1. a-SiO2 (1.4 free OH nm⁻²), etch step (*O)2SiF2 + HF(g) + HF(g) → (*O)SiF3 + *OH + HF(g) (HF breaking the Si-O back bond, with a second HF as the proton's relay; once the site has reacted with 1 HF), at the Si atom initially bonded to two F (1.58, 1.58 Å) and two O (1.59, 1.60 Å), 1.60 Å bond cleaved, 1.45 nm² surface cell: RPBE//r2SCAN+rVV10 (remark: not checked against measurements; a better way to the gas may need less; one patch of a glass that a learned potential made; one site of one small amorphous model; the surface is metastable, as it has a lower form) energy required to desorb the volatile reaction product 0.13 eV
2. Cl-covered Ge(110), reaction GeH4(g) + Cl* → GeH3* + HCl(g) (exchange with a surface group; the two bonds swap partners) at a surface Ge atom, 1.36 nm² cell: r2SCAN+rVV10 (remark: not checked against measurements; a state may be no true minimum; includes a rearrangement after desorption; includes the strain of a crowded layer) E_des (product) -2.07 eV
3. hydroxylated α-Al2O3(1-102), with 4.1 terminal OH and 4.1 bridging OH per nm², etch step *Al + *OH + HBr(g) → *Al-Br + H2O(g) (HBr turning OH into H2O), A = 1.22 nm² per surface cell: HSE06-D3(BJ)//r2SCAN+rVV10 (remark: not checked against measurements; a better way to the gas may need less) reaction energy of the product desorption step 1.52 eV
4. Mo(110) with 0.9×10¹⁴ F/cm² on its terrace, etch step *MoF5 + *F → MoF6(g) (the Mo is an adatom, and takes F from the terrace), A = 1.12 nm² per surface cell: r2SCAN+rVV10 (remark: not checked against measurements) desorption energy of the gaseous product relative to its most stable adsorbed state found 3.39 eV